CeZnPb (P63/mmc, No. 194) / DFT (PBEsol) / spin polarisation near the Fermi level: 68.27 % / largest spin moment on one atom: 0.723 μB
Ba2RuPbS6 (P4/mmm, No. 123), at 4 gigapascals / DFT (r2SCAN) (remark: doubtful) / spin polarisation near the Fermi level: -54.03 %
TiFe3In2 (P4/mmm, No. 123) / DFT (PBEsol) / spin polarisation near the Fermi level: -54.79 % / largest spin moment on one atom: 2.260 μB
IrRh2Fe3Co2 (Fmmm, No. 69) / DFT (PBEsol) (remark: doubtful) / spin polarisation near the Fermi level: 7.75 %
Ni4Au5 (I4/mmm) / WC (remark: doubtful) / spin polarisation near the Fermi level: -62.01 %
CmPt2 (Fd-3m, No. 227), -1% [111] uniaxial strain / DFT (PBEsol) (remark: doubtful) / spin polarisation near the Fermi level: -6.38 %
Nb2MoVS8 (Pmm2, No. 25) / rVV10 (remark: doubtful) / spin polarisation near the Fermi level: -14.71 %
Y3TiN (Pm-3m, No. 221) / DFT (r2SCAN) / spin polarisation near the Fermi level: 11.57 % / shear modulus (Hill average): 43.42 GPa / Young's modulus (Hill average): 52.27 GPa / elastic constant C11: 59.76 GPa / elastic constant C12: -15.33 GPa / elastic constant C44: 47.85 GPa
MnTe2 (Fd-3m, No. 227) / LDA (VWN) (remark: doubtful: differences from other cells or methods may come from unequal k-meshes, smearings or other settings) / spin polarisation near the Fermi level: -7.80 %
Ba2LaCoO6 (Fm-3m), +1% biaxial strain in the (001) plane / DFT (r2SCAN) / spin polarisation near the Fermi level: -99.99 % / largest spin moment on one atom: 1.488 μB / mean in-plane stress, positive in tension: 2.783 GPa
CaV2Se4 (Pnma, No. 62) / DFT (PBEsol) / spin polarisation near the Fermi level: 96.76 %
Mn2Co4GeSb (P4/mmm, No. 123) / DFT (PBEsol) (remark: doubtful) / spin polarisation near the Fermi level: 56.16 %
WCu7 (Fm-3m), on the lattice of WRh7 / DFT (r2SCAN) / spin polarisation near the Fermi level: 14.01 % / Poisson's ratio (Hill average): 0.352 / longitudinal speed of sound in a polycrystal: 4.390 km/s / transverse speed of sound in a polycrystal: 2.100 km/s / elastic Debye temperature: 292.0 K
Ni3Ag5 (Cmmm, No. 65), ferromagnetically ordered / DFT (r2SCAN) (remark: doubtful) / spin polarisation near the Fermi level: -49.22 %
Ag2Cu2O3 (I41/amd, No. 141), at 9 gigapascals / DFT (r2SCAN) / spin polarisation near the Fermi level: 10.06 %
PtIrNi (P3m1, No. 156) / DFT (r2SCAN) / spin polarisation near the Fermi level: -31.30 % / largest spin moment on one atom: 0.981 μB
Co7In (Fm-3m) / DFT (PBEsol) / spin polarisation near the Fermi level: -74.91 % / shear modulus (Hill average): 75.53 GPa / Young's modulus (Hill average): 200.4 GPa / elastic constant C11: 247.4 GPa / elastic constant C12: 165.8 GPa / elastic constant C44: 114.0 GPa
MgZr4Co5 (P4/mmm, No. 123) / DFT (r2SCAN) / spin polarisation near the Fermi level: 29.92 %
Sc3Fe2Co6Ni (R-3m) / DFT (PBEsol) / spin polarisation near the Fermi level: -36.55 % / largest spin moment on one atom: 2.149 μB
Co2BC3 (Fmmm) / DFT (PBEsol) (remark: doubtful) / spin polarisation near the Fermi level: -7.87 % / largest spin moment on one atom: 0.219 μB
WCoPt2 (I4/mmm, No. 139), ferromagnetically ordered / DFT (PBEsol) / spin polarisation near the Fermi level: -26.21 % / largest spin moment on one atom: 0.552 μB
Eu4PdCuZn2 (P-6m2, No. 187) / BEEF-vdW / spin polarisation near the Fermi level: 47.36 % / largest spin moment on one atom: 6.731 μB
Co7Sn (Fm-3m, No. 225) / DFT (r2SCAN) / spin polarisation near the Fermi level: -45.46 % / shear modulus (Hill average): 71.95 GPa / Young's modulus (Hill average): 189.7 GPa / elastic constant C11: 213.3 GPa / elastic constant C12: 154.8 GPa / elastic constant C44: 129.3 GPa
RuPtCuAl (F-43m, No. 216) / HSEsol (remark: doubtful) / spin polarisation near the Fermi level: -48.95 % / largest spin moment on one atom: 1.493 μB